Calculated properties

When the aqueous equilibrium [Pt(C3H3O4)(H2O)3]⁺ ⇌ [Pt(C3H2O4)(H2O)2] + H2O + H⁺ (ligand, in any protonation state: malonate) is calculated with PBE0-D3(BJ)/SMD//B3LYP-D4 with 12 explicit outer waters (remark: the same calculation in ωB97M-V/SMD missed its lab check; the method's mean absolute error on like measurements is 2.2 log units), the pK_a at 25 °C is -2.2.

When the aqueous acid–base equilibrium [Hf(HPO₄)(H₂PO₄)(OH)(H₂O)₃] ⇌ [Hf(HPO₄)₂(OH)(H₂O)₂]⁻ + H⁺ + H₂O (ligand, in any protonation state: phosphate) is calculated with r2SCAN-D4/SMD//B3LYP-D4 with 12 explicit outer waters (remark: the same calculation in ωB97M-V/SMD missed its lab check; the method's mean absolute error on like measurements is 2.6 log units), the pK_a at 25 °C is -0.2.

We ran DLPNO-CCSD(T)/CBS//B3LYP-D4 plus ωB97M-V/SMD solvation with no outer waters and a literature proton hydration energy on the aqueous acid–base equilibrium [Au(NO₃)(H₂O)] ⇌ H⁺ + [Au(NO₃)(OH)]⁻ (ligand, in any protonation state: nitrate) (remark: the same calculation in ωB97M-V/SMD missed its lab check; the method's mean absolute error on like measurements is 4.4 log units) and found that its pK_a at 25 °C is 4.3.

When the aqueous acid–base equilibrium [Mg(C₂H₆O₇P₂)(H₂O)₄] ⇌ H⁺ + [Mg(C₂H₅O₇P₂)(H₂O)₄]⁻ (ligand, in any protonation state: 1-hydroxyethane-1,1-diphosphonate) is calculated with r2SCAN-D4/SMD//B3LYP-D4 with no outer waters and a literature proton hydration energy (remark: the same calculation in ωB97M-V/SMD missed its lab check; the method's mean absolute error on like measurements is 4.0 log units), the pK_a at 25 °C is 6.1.

When the aqueous equilibrium [Fe(C2H3N3)2(H2O)4]³⁺ ⇌ [Fe(C2H3N3)2(OH)(H2O)3]²⁺ + H⁺ (ligand, in any protonation state: 1,2,4-triazole) is calculated with LC-ωPBE-D3(BJ)/SMD//B3LYP-D4 with no outer waters and a literature proton hydration energy (remark: the same calculation in ωB97M-V/SMD missed its lab check; the method's mean absolute error on like measurements is 4.1 log units), the pK_a at 25 °C is -6.1.

When the dissociation of aqueous [Co(C₂H₄NO₂)(H₂O)₄]²⁺ into [Co(C₂H₄NO₂)(OH)(H₂O)₃]⁺ and H⁺ (ligand, in any protonation state: glycinate) is calculated with PBE0-D3(BJ)/SMD//B3LYP-D4 with no outer waters and a literature proton hydration energy (remark: the same calculation in ωB97M-V/SMD missed its lab check; the method's mean absolute error on like measurements is 4.1 log units), the pK_a at 25 °C is 1.1.

When the aqueous acid–base equilibrium [Ge(H₂PO₄)₂(OH)₂(H₂O)] ⇌ H⁺ + [Ge(H₂PO₄)₂(OH)₃]⁻ (ligand, in any protonation state: phosphate) is calculated with PBE0-D3(BJ)/SMD//B3LYP-D4 with no outer waters and a literature proton hydration energy (remark: the same calculation in ωB97M-V/SMD missed its lab check; the method's mean absolute error on like measurements is 4.1 log units), the pK_a at 25 °C is -1.9.

When the aqueous equilibrium [Ti(C6H5O2)(OH)(H2O)4]²⁺ ⇌ [Ti(C6H4O2)(OH)(H2O)4]⁺ + H⁺ (ligand, in any protonation state: catecholate) is calculated with PBE0-D3(BJ)/SMD//B3LYP-D4 with no outer waters and a literature proton hydration energy (remark: the same calculation in ωB97M-V/SMD missed its lab check; the method's mean absolute error on like measurements is 4.1 log units), the pK_a at 25 °C is -2.1.

When the aqueous equilibrium [Sn(C2H9N2)(OH)(H2O)2]²⁺ ⇌ [Sn(C2H8N2)(OH)]⁺ + 2 H2O + H⁺ (ligand, in any protonation state: ethylenediamine) is calculated with r2SCAN-D4/SMD//B3LYP-D4 with 12 explicit outer waters (remark: the same calculation in ωB97M-V/SMD missed its lab check; the method's mean absolute error on like measurements is 2.6 log units), the pK_a at 25 °C is 3.6.

When the aqueous acid–base equilibrium [Cr(C₂H₅O₇P₂)(H₂O)₄] ⇌ H⁺ + [Cr(C₂H₅O₇P₂)(OH)(H₂O)₃]⁻ (ligand, in any protonation state: 1-hydroxyethane-1,1-diphosphonate) is calculated with r2SCAN-D4/SMD//B3LYP-D4 with no outer waters and a literature proton hydration energy (remark: the same calculation in ωB97M-V/SMD missed its lab check; the method's mean absolute error on like measurements is 4.0 log units), the pK_a at 25 °C is 4.1.

When the ionization equilibrium [Mn(C₄H₅O₆)(H₂O)₄]⁺ ⇌ H⁺ + [Mn(C₄H₄O₆)(H₂O)₃] + H₂O in aqueous media (ligand, in any protonation state: L-tartrate) is calculated with PBE0-D3(BJ)/SMD//B3LYP-D4 with 12 explicit outer waters (remark: the same calculation in ωB97M-V/SMD missed its lab check; the method's mean absolute error on like measurements is 2.2 log units), the pK_a at 25 °C is 4.1.

When the loss of H⁺ and 3 H₂O from [Ba(C₆H₆O₇)(H₂O)₈] to form [Ba(C₆H₅O₇)(H₂O)₅]⁻ in water (ligand, in any protonation state: citrate) is calculated with PBE0-D3(BJ)/SMD//B3LYP-D4 with 12 explicit outer waters (remark: the same calculation in ωB97M-V/SMD missed its lab check; the method's mean absolute error on like measurements is 2.2 log units), the pK_a at 25 °C is 1.9.